Calculated properties

r²SCAN+rVV10 predicts that a (111)-oriented surface of HgCr2O7 (#5) (non-spin-polarized) has a γ_surf of 0.3 J/m^2.

r²SCAN gives the (110) surface of Sr2ZnSi2O7 (P-421m) a γ_surf of 1.2 J/m^2.

r²SCAN gives the (101) surface of NaAuSn (Pnma) a γ_surf of 0.5 J/m^2.

r²SCAN predicts that a (100)-oriented surface of orthorhombic dinickel silicide (non-spin-polarized) has a γ_surf of 2.0 J/m^2.

r²SCAN predicts that a (101)-oriented surface of RaNiSi (#62) (non-spin-polarized) has a γ_surf of 0.6 J/m^2.

r²SCAN gives the (10-14) surface of LiLa2VO6 (R-3) a γ_surf of 0.9 J/m^2.

r²SCAN gives a (20-1)-oriented surface of HfZr2 (#12) a γ_surf of 2.0 J/m^2.

PBE gives a (001)-oriented surface of VCr (#129) (non-spin-polarized) a γ_surf of 3.0 J/m^2.

PBE gives the (211) surface of BaHg (Pm-3m) a γ_surf of 0.4 J/m^2.

r²SCAN+rVV10 gives a (101)-oriented surface of ottemannite ditin trisulfide a γ_surf of 0.3 J/m^2.

PBE predicts that a (110)-oriented surface of B2 RuGa (#221) has a γ_surf of 1.7 J/m^2.

PBE predicts that a (001)-oriented surface of MgPt8Ag (#6) has a γ_surf of 1.2 J/m^2.

r²SCAN+rVV10 gives a (100)-oriented surface of YAuTe (#216) (remark: perhaps lowered by a distortion) a γ_surf of 0.6 J/m^2.

r²SCAN+rVV10 gives a (001)-oriented surface of Hf2P3Se (#129) a γ_surf of 0.2 J/m^2.

r²SCAN+rVV10 gives a (010)-oriented surface of thallium lead triiodide (TlPbI3) (#63) a γ_surf of 0.2 J/m^2.

PBE predicts that a (100)-oriented surface of La3Tl (#221) has a γ_surf of 0.8 J/m^2.

PBE gives a (001)-oriented surface of KNi2S2 (#139) a γ_surf of 0.3 J/m^2.

r²SCAN+rVV10 gives a (100)-oriented surface of spinel MgRh2O4 (remark: may be polar) a γ_surf of 2.1 J/m^2.

PBE gives a (221)-oriented surface of La3InB (#221) a γ_surf of 0.7 J/m^2.

r²SCAN gives a (111)-oriented surface of PdHg2 (#123) a γ_surf of 0.7 J/m^2.

PBE gives the (001) surface of NbPt2 (Immm) a γ_surf of 2.2 J/m^2.

r²SCAN gives the (111) surface of BaPtTl (P4/nmm) a γ_surf of 0.5 J/m^2.

r²SCAN predicts that a (103)-oriented surface of RhPt5Sn2 (#107) has a γ_surf of 1.5 J/m^2.

PBE predicts that a (11-20)-oriented surface of LaRe3B2 (#191) has a γ_surf of 2.0 J/m^2.

r²SCAN+rVV10 gives a (001)-oriented surface of FeOCl-type zirconium nitride bromide a γ_surf of 0.1 J/m^2.

r²SCAN+rVV10 predicts that a (100)-oriented surface of Pb2TeO5 (#15) has a γ_surf of 0.5 J/m^2.

r²SCAN+rVV10 predicts that a (001)-oriented surface of ZrVAs (#139) has a γ_surf of 1.9 J/m^2.

PBE predicts that a (11-20)-oriented surface of lanthanum disilicide (LaSi2) (#191) has a γ_surf of 0.7 J/m^2.

PBE predicts that a (0001)-oriented surface of CsLuTh3As5 (#160) (alt. termination) has a γ_surf of 0.6 J/m^2.

r²SCAN gives a (10-11)-oriented surface of RaPtP (#187) a γ_surf of 0.6 J/m^2.

PBE gives a (0001)-oriented surface of Sr2W6P9 (#189) a γ_surf of 0.6 J/m^2.

r²SCAN+rVV10 gives a (100)-oriented surface of Ni3InN (#221) (non-spin-polarized) a γ_surf of 1.6 J/m^2.